Simulation summary

Q: What does strained cells' stresses (r2SCAN+U) give for Au2Ba4O7 (P21/c)?
A: The longitudinal modulus, as AMSET was given it is 135 GPa.

Q: What does r2SCAN, of the electrons alone, at long wavelengths give for Ga2MgN4Si (Pmn21)?
A: The birefringence is 0.023 and the refractive index is 2.164.

Q: What does r²SCAN give for the (11-20) surface of PrAlO3 (R-3c)?
A: The surface energy is 1.6 J/m2.

Task: estimate the r²SCAN result for Cu3Li2 (P-1).
Answer: energy of formation 0.0 eV/atom